Simulation summary

An O atom (bonded to 1 In and 2 Ga at 1.87 to 2.12 Å) in a-InGaO (In:Ga = 1:5) (defect-free, quenched sample 6) was studied in r2SCAN (remark: such values missed their lab check; a learned potential made the glass), where its quadrupole coupling C_Q of ¹⁷O equals 5.49 MHz and its field-gradient asymmetry η equals 0.31.